## Y2SiSe [R-3m], (10-10) surface, 3.5 Å film
r2SCAN+D3(BJ) results
density of states within about 0.2 eV of the Fermi level: 0.565 states/eV per atom

## Ca4PdIn [C2/c], (001) surface, 5.6 Å film
SOGGA results
density of states within about 0.2 eV of the Fermi level: 0.736 states/eV per atom

## Cu2Al3 [P-3m1], (11-20) facet, 8.2 Å thick film
r2SCAN meta-GGA results
remark: doubtful
density of states within about 0.2 eV of the Fermi level: 0.232 states/eV per atom

## Mn5Rh [P-62m], (10-10) surface, 11.3 Å film
HISS results
density of states within about 0.2 eV of the Fermi level: 0.588 states/eV per atom

## MgPd5Ag4 [P4/mmm], (110) surface, 4.5 Å film
HSE06 hybrid DFT results
density of states within about 0.2 eV of the Fermi level: 0.198 states/eV per atom

## L12 NbRh3
r2SCAN meta-GGA results
density of states within about 0.2 eV of the Fermi level: 0.526 states/eV per atom
mean Fermi velocity: 5.493 10⁵ m/s

## NbNiSi [P4/nmm]
HSE06 hybrid DFT results
density of states within about 0.2 eV of the Fermi level: 0.613 states/eV per atom

## Ca2AgCu2 [C2/c], (010) facet, 8.4 Å thick film
DFT (PBEsol) results
density of states within about 0.2 eV of the Fermi level: 0.521 states/eV per atom

## Nb4VMn5 [P4/mmm], (110) facet, 8.5 Å thick film
r2SCAN+rVV10 results
remark: doubtful
density of states within about 0.2 eV of the Fermi level: 0.683 states/eV per atom
spin polarisation near the Fermi level: -5.62 %
largest spin moment on one atom: 3.162 μB

## Ta4Ga2N [Pbam], (100) surface, 10.8 Å film
r2SCAN meta-GGA results
density of states within about 0.2 eV of the Fermi level: 0.564 states/eV per atom

## SrRhGa3 [I4mm], (100) facet, 6.5 Å thick film
rev-vdW-DF2 results
density of states within about 0.2 eV of the Fermi level: 0.662 states/eV per atom

## SrZnGa [P63/mmc]
r2SCAN meta-GGA results
density of states within about 0.2 eV of the Fermi level: 0.763 states/eV per atom

## La3Bi2Te [Immm], (001) surface, 13.8 Å film
optPBE-vdW results
density of states within about 0.2 eV of the Fermi level: 0.596 states/eV per atom

## Ti2WCu4Al [P21/m], (010) facet, 6.7 Å thick film
r2SCAN meta-GGA results
density of states within about 0.2 eV of the Fermi level: 0.660 states/eV per atom

## TiNbSi4 [C2/m], (001) facet, 14.3 Å thick film
HSEsol results
density of states within about 0.2 eV of the Fermi level: 0.364 states/eV per atom

## Zr4CN3 [P-3m1], (11-20) facet, 8.0 Å thick film
HISS results
density of states within about 0.2 eV of the Fermi level: 0.429 states/eV per atom

## Sr2CaMg3 [P4/mmm], (110) facet, 5.7 Å thick film
r2SCAN+rVV10 results
density of states within about 0.2 eV of the Fermi level: 0.927 states/eV per atom

## IrRh2In3 [Cmmm], (010) surface, 19.7 Å film
r2SCAN+SOC results
density of states within about 0.2 eV of the Fermi level: 0.424 states/eV per atom

## NbPt, (100) thin film, approximately 9 Å thick, with V on the outermost Nb sites
r2SCAN meta-GGA results
density of states within about 0.2 eV of the Fermi level: 0.864 states/eV per atom
spin polarisation near the Fermi level: 22.33 %
largest spin moment on one atom: 2.276 μB

## PtPdIn [C2/m]
r2SCAN meta-GGA results
density of states within about 0.2 eV of the Fermi level: 0.303 states/eV per atom

## Fe5Sn [P-3m1], (10-10) facet, 7.1 Å thick film
r2SCAN meta-GGA results
density of states within about 0.2 eV of the Fermi level: 0.672 states/eV per atom
spin polarisation near the Fermi level: -40.25 %
largest spin moment on one atom: 2.950 μB

## SrRhGa [P4/nmm]
optB88-vdW results
density of states within about 0.2 eV of the Fermi level: 0.280 states/eV per atom

## MgTi4O8 [F-43m], (001) surface, 4.2 Å film
DFT (PBEsol) results
density of states within about 0.2 eV of the Fermi level: 0.465 states/eV per atom

## Zr3NbPd2 [P4/mmm]
BEEF-vdW results
density of states within about 0.2 eV of the Fermi level: 1.178 states/eV per atom